First-principles data

Ta2Mo3 (space group R-3m), neutral Ta vacancy, 35-atom cell, Ta-rich / MS-PBEl (remark: doubtful: it includes the strain energy of another functional's geometry) / formation energy 4.7 eV
Sr4Zn (space group I4/mmm), neutral O interstitial, 25-atom cell, Zn-rich / MACE-MPA-0 (machine-learned potential) / formation energy -5.4 eV
Sn4S3Se2Te3 (space group P3m1), neutral S antisite on the Sn site (site 2 of 4), 36-atom supercell, elemental reference states / r2SCAN+D3(BJ) / formation energy 1.4 eV
Mg2Ni3In3 (space group P63/mcm), neutral H interstitial, 32-atom cell, from the pure elements / PBEsol / formation energy -0.3 eV